Computed values

compound  space group  case  functional  mean atomic volume [Å3/atom]
Ga2Al6P6BiSb  Cm  pressure: 1.5 GPa  r2SCAN  22
Ir2NiCu2Al5  Cm  -1.5% equibiaxial strain in (010)  PBEsol  14